First-principles data

1. MnNiO2 (P4/mmm), (110) surface, t_film = 8.7 Å: GGA-PBE (remark: not the ground state; doubtful) density of states within about 0.2 eV of the Fermi level 0.582 states/eV per atom, spin polarisation near the Fermi level -30.72 %
2. InSb, (110) film, about 12 Å thick, with P for the outermost Sb: GGA-PBEsol electron affinity 4.5 eV